Computed values

crystal & symmetry & method & imaginary part of the dielectric constant due to interband transitions at 3 eV & imaginary part of the dielectric constant due to interband transitions at 5 eV \\
\hline
TiPdZn & P4/nmm & r²SCAN & 13 & 8.3 \\